When a neutral Pt vacancy in Pt₂La₃Si₄ in #12 (27 atoms per supercell, pure elements as reference) is calculated with HSE06 (remark: doubtful: it includes the strain energy of another functional's geometry), the energy of formation is 3.3 eV. We ran AM05 on a neutral Si vacancy in Ta₂Si in #62 (Si-rich limit, 24-atom supercell) (remark: doubtful: it includes the strain energy of another functional's geometry) and found that its energy of formation is 3.9 eV. We ran vdW-DF2 on the neutral Ar interstitial in Al₄GaAg₃Sr₂ in #115 (30 atoms per supercell, pure elements as reference) (remark: doubtful: it includes the strain energy of another functional's geometry) and found that its energy of formation is 5.0 eV. When a neutral Pd vacancy in Mg10LaPd2 in P-1 (26-atom cell, from the pure elements) is calculated with mBEEF (remark: doubtful: it includes the strain energy of another functional's geometry), the energy of formation is 2.8 eV. When the neutral Au interstitial in rock-salt InAs (As-rich limit, 32-atom supercell) is calculated with r2SCAN+SOC, the energy of formation is 0.1 eV. When a neutral Cd vacancy (next to 2 Se and 2 Te) in Cd₃PbSe₃Te in #25 (32 atoms per supercell, pure elements as reference) is calculated with r²SCAN, the energy of formation is 2.4 eV. We ran r²SCAN on the neutral O interstitial in Zn₂Au₂MgBa in #12 (24 atoms per supercell, pure elements as reference) and found that its energy of formation is -3.4 eV. When a neutral La vacancy (site 2 of 2) in GaLa₅Te₈ in #82 (28 atoms per supercell, pure elements as reference) is calculated with r²SCAN, the energy of formation is 5.6 eV. When a neutral Ti vacancy (14-fold site) in W₅V₅Ti₂ in #156 (36 atoms per supercell, pure elements as reference) is calculated with r2SCAN-L (remark: doubtful: it includes the strain energy of another functional's geometry), the energy of formation is 3.0 eV. We ran PBEsol on a neutral Ga-on-In antisite defect (site 3 of 3) in Al₃Ga₂In₃As₈ in #8 (48 atoms per supercell, pure elements as reference) (remark: doubtful: it relaxed to a cell whose proportions differ from the given one's by over 8%) and found that its energy of formation is -0.4 eV. When a neutral Fe-on-Ni antisite defect (next to 4 B, 5 Fe and 6 Ni) in Ni₃Fe₅B₄ in #38 (36 atoms per supercell, pure elements as reference) is calculated with PET-OMat-S (machine-learned potential), the energy of formation is -0.2 eV. When a neutral Pd-on-Co antisite (next to 1 Pd and 6 Te) in Co2PdNiTe6 in R3 (30-atom cell, from the pure elements) is calculated with r²SCAN (remark: doubtful: it relaxed to a cell whose proportions differ from the given one's by over 8%), the energy of formation is -0.7 eV. We ran SCAN+rVV10 on a neutral Zn vacancy in CoZnSnO4 in Imma (28-atom cell, from the pure elements) (remark: doubtful: it includes the strain energy of another functional's geometry) and found that its energy of formation is 4.4 eV. When a neutral P vacancy (site 6 of 6) in AlIn₂P₃ in #6 (24 atoms per supercell, pure elements as reference) is calculated with r²SCAN, the energy of formation is 3.5 eV. We ran MS-PBEl on a neutral Ti-on-Ir antisite defect in Rh₉IrTi₂ in #123 (48 atoms per supercell, pure elements as reference) (remark: doubtful: it includes the strain energy of another functional's geometry) and found that its energy of formation is -2.9 eV. We ran r²SCAN on a neutral Y-on-Ag antisite defect in AgAuPdY in #119 (32 atoms per supercell, pure elements as reference) and found that its energy of formation is 0.5 eV. When the neutral N interstitial in AuPt₉Rh₂ in #123 (24 atoms per supercell, pure elements as reference) is calculated with MACE-MPA-0 (machine-learned potential), the energy of formation is 1.9 eV. We ran OFR2 on a neutral Ti vacancy (next to 3 C and 3 N) in Ti3Cr2C2N3 in R-3m (40-atom cell, from the pure elements) (remark: doubtful: it includes the strain energy of another functional's geometry) and found that its energy of formation is 5.6 eV. We ran vdW-DF-cx on a neutral Ta-on-Si antisite defect (site 7 of 7) in TaSi₇C₈ in #8 (32 atoms per supercell, pure elements as reference) (remark: doubtful: it includes the strain energy of another functional's geometry) and found that its energy of formation is 2.9 eV. We ran mBEEF on a neutral Se-on-Sb antisite defect (site 3 of 3) in InSb₃SeTe₅ in #160 (40 atoms per supercell, pure elements as reference) (remark: doubtful: it includes the strain energy of another functional's geometry) and found that its energy of formation is 1.2 eV. We ran PBEsol on a neutral N vacancy (site 1 of 3) in HfZr3N2 in Cmmm (24-atom cell, from the pure elements) and found that its energy of formation is 4.5 eV. When a neutral Sn vacancy (site 6 of 6) in Sn₆Ge₅Si in #156 (36 atoms per supercell, pure elements as reference) is calculated with PBEsol, the energy of formation is 0.5 eV. When a neutral Ta vacancy (site 2 of 5) in Nb₃Ta₅C₄ in #8 (36 atoms per supercell, pure elements as reference) is calculated with PBEsol, the energy of formation is 5.4 eV. When a neutral Mg-on-Y antisite in MgLa2Y in C2/m (32-atom cell, from the pure elements) is calculated with r²SCAN, the energy of formation is 0.1 eV.